Simulation summary

C$_{10}$H$_{8}$N$_{6}$Se$_{2}$Zn (130) (Cmce), outermost layer H, subsurface H (out of HSe), C (out of C$_{4}$H$_{2}$N), C, CH (out of C$_{4}$H$_{2}$N), H, N, HSe, C$_{3}$HN (out of C$_{4}$H$_{2}$N), N, C, C$_{2}$H$_{2}$N (out of C$_{4}$H$_{2}$N), H, N, Zn, N and HSe, from the bulk band edges / r2SCAN+rVV10 / ionization energy: 5.56 eV
Be2 Mg1 Se3 (010) (Cc), outermost layer MgBeSe, subsurface Se, from the bulk band edges / r²SCAN / ionization energy: 6.03 eV
Ba1 O3 Zr1 (101) (Imma), outermost layer BaO, subsurface ZrO$_{2}$, from the bulk band edges / r²SCAN / ionization energy: 3.96 eV
Bi2In4S9 (P21/m), (101) surface, ending in Bi over S, from the bulk band edges / HSE / ionization energy: 5.66 eV
InF2 (C2/c), (100) surface, ending in half a plane of In over F, from the bulk band edges / r²SCAN / ionization energy: 5.01 eV
Cr2 Ga1 K1 O8 (11-2) (C2/m), outermost layer O, subsurface O and 2 O, from the bulk band edges / r²SCAN / ionization energy: 8.19 eV
Cd1 S1 (10-14) (R3m), outermost layer Cd, subsurface Cd and S, from the bulk band edges / HSE / ionization energy: 6.06 eV; vs experiment: Cd1 S1 (P63mc): ionisation energy = 7.21 eV
RbO3 (P21/c), (001) surface, ending in O over O and Rb, from the bulk band edges / r²SCAN / ionization energy: 5.39 eV
Cd1 In4 P4 Se1 (01-120) (R3m), outermost layer Cd1 In4 P4 Se1, subsurface Cd1 In4 P4 Se1, from the bulk band edges / HSE / ionization energy: 5.58 eV
BeGeAsP (I212121), (110) surface, ending in As over BeGe, from the bulk band edges / HSE / ionization energy: 5.50 eV
dolomite CaMg(CO$_{3}$)$_{2}$ (0001), outermost layer a half layer of Ca, subsurface CO$_{3}$, from the bulk band edges / r²SCAN / ionization energy: 6.13 eV
F6 O6 Sb4 Zn3 (310) (I-43m), outermost layer F (out of O$_{2}$F$_{2}$), subsurface O (out of O$_{2}$F$_{2}$), Sb, Zn$_{2}$F$_{2}$, Sb, OF$_{2}$ (out of O$_{2}$F$_{2}$) and ZnO$_{2}$, from the bulk band edges / r²SCAN / ionization energy: 7.77 eV